Simulation summary

rock-salt barium monoxide was studied in DFT-r2SCAN, where its rigidity modulus equals 37.3 GPa, its E-modulus equals 96.1 GPa, its lateral contraction ratio ν equals 0.29, its density equals 5.98 g/cm^3, its bulk modulus (K) equals 75.9 GPa and its elastic anisotropy (universal index) equals 0.04. Experimentally, BaO (Fm-3m) has a shear modulus of 35.55 GPa (rock salt, single crystal, 298 K, Hill average from single-crystal constants, ultrasonic pulse), a Poisson's ratio of 0.282 (rock salt, 280 K, adiabatic, Hill average of single-crystal constants, ultrasonic pulse), a density of 5.992 g/cm³ (cubic, single crystal, 298 K) and a bulk modulus of 70.7 GPa (298 K, adiabatic). Within DFT-r2SCAN, SrPaMoO6 (P-31c) is found to have an effective density of states at the valence band edge at 300 K of 1.2e+21 cm⁻³, a VB1–VB2 splitting in the spin channel of the VBM of 0.00 eV and an energy spacing ΔE between the α- and β-spin valence-band tops of 2.52 eV.